formula, symmetry, system, functional, remark, result
lacunar spinel V₄GeSe₈, -, "(001)-oriented surface, thickness t = 5.0 Å", r²SCAN, doubtful, WF 4.8 eV
Ga₂PdSc₃, -, "(101)-oriented film, roughly 9 Å in thickness, a {310} face of the cubic parent, outermost gallium substituted with lead", HSE, -, calculated band gap 0.0 eV
β-CuPd, -, "Pt_Cu center, 12.5% Pt-doped", AM05, -, electronic DOS in a window of about ±0.4 eV centered on the Fermi energy 0.820 states/eV per atom
potassium hexabromoiridate(IV) (K₂IrBr₆), "Fm3̄m, #225", "(111)-oriented surface, thickness t = 17.6 Å", r²SCAN, -, WF 6.1 eV
Cd2STe, Pmn21, "(100) surface, 13.1 Å film", GGA-PBEsol, -, EA 4.2 eV
Ir₂SrSi₂, "I4/mmm, #139", -, HSE12, -, calculated band gap 0.0 eV
RuLaCa₂O₆, "Pc, #7", -, HSE, not the ground state, calculated widest band gap in the vicinity of the Fermi level 2.429 eV; calculated occupied-unoccupied gap 2.429 eV; largest local magnetic moment (spin contribution) 1.865 Bohr magnetons
Nb₇Ta, "I4/mmm, #139", "neutral Nb_Ta center, 32-site supercell", r²SCAN, -, electronic DOS in a window of about ±0.4 eV centered on the Fermi energy 1.380 states/eV per atom
SnAg₄Se₅, "I4/m, #87", "(001)-oriented surface, thickness t = 8.2 Å", HISS, -, calculated band gap 0.0 eV
TiZrI₄, -, "neutral Ti_Zr center in a sheet, 36-site supercell", r²SCAN, -, geometric thickness (center to center of the outermost atoms) 4.244 angstrom; average outward displacement of the defect's nearest neighbors -0.058 angstrom; max. displacement of host atoms 0.101 angstrom
Ta4V4GaGe3, P2/m, -, r2SCAN+SOC, -, mean atomic volume 15 A^3/atom
WVTi₃C₅, "R3m, #160", "neutral v_Ti center (site 3 of 3), pure-element reservoirs, 40-atom supercell", HSE, doubtful: it includes the strain energy of another functional's geometry, ΔE_f 8.1 eV